Simulation summary

With vdW-DF3-opt2, we obtain for AgBiSCl2 (#63) a density of 5.85 g/cm³ and an energy above competing phases of -33 meV/atom.